First-principles data

rhombohedral Sr2HgBr6 (R-3) | DFT-r2SCAN | highest hole effective mass in any crystal direction: 7.43 mₑ | separation ΔE between the top valence band and the next lower band at the hole band edge: 0.07 eV | minimum energy separation to the next conduction band for states near the CBM: 3.10 eV | minimum splitting between the top two valence bands near the VBM: 0.00 eV | energy of the lowest opposite-spin conduction state above the conduction band minimum: 0.00 eV | splitting between the spin-up and spin-down valence band maxima: 0.00 eV
Al with 0.2% Y, 80 nm grains and Σ5(310) boundaries | Our DFT code (PBE) with saddles | activation energy for diffusion of matrix atoms in the solute-covered GB: 1.13 eV | residual solute content in the grains: 0.040 at% | ΔE_seg: -1.39 eV | base-10 logarithm of the lifetime in hours: 3.57
Si(001) slab with an additional 1 As, 1 P and 3 H (config. 996019) | Our DFT code (PBEsol) | energy relative to the starting structure: -3.91 eV
Ba impurity in Ga30In6N36 | VASP (PBE+U) | energy level above the valence-band maximum (VBM): 1.085 eV | hole capture barrier: 0.207 eV | log10 of the capture coefficient for holes: -7.63 cm³/s | radiative electron capture coefficient: 0.0459 10⁻¹³ cm³/s